| compound | space group | method | remark | highest optical phonon frequency at Γ [1/cm] |
|---|---|---|---|---|
| Zn5Sc3 | Cmmm | PBEsol | without LO-TO splitting | 254 |
| MnCr2Co3 | C2/m | PBEsol | without LO-TO splitting | 301 |
| Co4Cu3Ni | Immm | SevenNet-l3i5 (machine-learned potential) | without LO-TO splitting | 284 |
| FeCoNi2 | Pmmm | SevenNet-l3i5 (machine-learned potential) | without LO-TO splitting | 285 |
| Ge6Si3C | R3m | PET-MAD-S 1.6 (machine-learned potential) | without LO-TO splitting | 639 |
| ReCo2Si | Fm-3m | r2SCAN | doubtful; without LO-TO splitting | 280 |
| Nb7W6O30 | P3 | PBEsol | without LO-TO splitting | 961 |
| V4CdO10 | Amm2 | PBEsol | without LO-TO splitting | 1074 |
| Co7Ag | P-6m2 | MACE-MPA-0 (machine-learned potential) | without LO-TO splitting | 257 |
| Hf4Ni3Co | Pmmm | PET-OMat-S (machine-learned potential) | without LO-TO splitting | 153 |
| HfAgZn2 | Fm-3m | PBEsol | without LO-TO splitting | 189 |
| Ba3SiI2 | Immm | PET-MAD-S 1.6 (machine-learned potential) | without LO-TO splitting | 205 |